Computed values

formula	case	theory	remark	¹⁷O quadrupolar coupling constant C_Q [MHz]
amorphous InGaZnO4 (cooled at 270 K/ps)	O atom (bonded to 2 In and 1 Ga; 2.99 Å from the defect) at an O vacancy holding one H (charge +1; as H on metal; the missing O was bonded to 2 In and 1 Zn; nearest metals Zn at 1.9 Å, In at 2.1 Å, In at 2.3 Å, Ga at 3.2 Å and Ga at 3.3 Å)	HSE06 on r2SCAN geometries	such values missed their lab check; a learned potential made the glass	5.47